Ge5Si2C in Cm, neutral Li interstitial, 32-atom supercell, referenced to the pure elements | r2SCAN+rVV10 (remark: doubtful: it includes the strain energy of another functional's geometry) | formation enthalpy 0.05 eV
Ag3CuIn in Pnma, (100) surface, 13.9 Å film | r2SCAN meta-GGA | electron work function 4.25 eV
Sr5Ga2(001) surface in C2/c, 4.0 Å thick | r2SCAN+SOC | average DOS within approximately ±0.2 eV of the Fermi level 1.468 states/eV per atom
Hf4Pd in I4/mmm, Zr on the Hf site (13-fold site), sublattice concentration 1/20 | DFT (PBEsol) | energy of substitution 0.04 eV
Mg3Y3Ag2Zn in P31m, neutral antisite Zn on the Ag sublattice, 27-atom supercell, referenced to the pure elements | optPBE-vdW (remark: doubtful: it includes the strain energy of another functional's geometry) | formation enthalpy -0.02 eV
LaRhSn5 in P4/mmm, neutral vacant Sn site (12-fold site), 28-atom simulation cell | DFT (PBEsol) | average DOS within approximately ±0.4 eV of the Fermi level 0.475 states/eV per atom
Zr2Ti3Si4(010) surface in P21/c, 10.2 Å thick | DFT (PBEsol) | electron work function 3.31 eV
Sn3PtS5Se3 in Pm, Cl on the S site (site 1 of 5), sublattice concentration 1/10 | rVV10 | energy of substitution -0.58 eV